First-principles data

Q: What does DFT-r2SCAN give for wurtzite MgTe (P63mc)?
A: The unit cell dimension a is 4.573 Å and the c-axis lattice parameter is 7.448 Å.
As measured, it has a = 4.54, c = 7.39 Å (wurtzite, 298 K).